Computed values

formula, symmetry, case, method, remark, threshold Xe ion energy for any lasting displacement damage [eV], minimum incident electron energy to transfer the threshold displacement energy (any surviving defect) [keV]
InP (indium(III) phosphide), No. 216, "phosphorus recoil atom, 4 In nearest neighbours, 144-atom supercell at 0 K, initial velocity ~3° from [100] and 52° from the vector to one of those neighbours, aimed to miss the In atom 4.5 Å ahead by 1.9 Å", r²SCAN molecular dynamics, not checked against measurements; from the kinematics of one head-on collision with a free atom, 16.8, 130
SiC (silicon carbide), No. 186, "carbon recoil atom, 4H polytype, PKA on one of the inequivalent sites with 4 Si nearest neighbors, 192-atom supercell at 0 K, recoil along [-1 0.52 0.48 0.73], 45° from the direction to a bonded neighbor, impact parameter 0.9 Å with the Si atom 4.3 Å ahead", r²SCAN molecular dynamics, not checked against measurements; from the kinematics of one head-on collision with a free atom, 84.6, 127
BN (boron nitride), -, "boron recoil atom, hexagonal BN structure, atom with 3 N neighbours, 192 atoms at 0 K, lattice from r2SCAN+rVV10, recoil direction [-0.54 -0.46 1 0.4] (43° from a bond), passing 0.8 Å from the B atom 5.0 Å along the path", r²SCAN molecular dynamics, not checked against measurements; from the kinematics of one head-on collision with a free atom, 111, 135
HfO₂ (hafnium dioxide), -, "oxygen recoil atom, baddeleyite, monoclinic angle β = 99°, a < b < c, 3 Hf nearest neighbours, 192-atom box at 0 K, PKA kicked along [-0.48 0.21 1], 46° off the direction to a bonded neighbour, path passing 1.1 Å from the O atom 2.5 Å in front", r²SCAN molecular dynamics, this method missed its lab check in oxides; the pseudopotentials are a few % off in the closest collision; from the kinematics of one head-on collision with a free atom, 219, 434